{"formula": "rhombohedral NaGaSSe", "sg": "R3m", "xc": "PBE+D3(BJ)", "enthalpy of formation [eV/atom]": -0.16}
{"formula": "monoclinic W12Pt2AgAl", "sg": "P2/m", "xc": "GGA-PBE", "mean bond length between the W site and its 14 nearest neighbours [Å]": 2.927}